First-principles data

Formula  Space group  Functional  Result
MgReO4  C2/m, monoclinic  DFT-r2SCAN  shear modulus of elasticity 92 GPa
A-site-ordered perovskite YCu3Fe4O12  -  r2SCAN+U  largest atomic magnetic moment 3.90 μB; μ0M 0.00 T; magnetic energy difference ΔE = E_other − EFM (lowest-energy other order) -199 meV per magnetic atom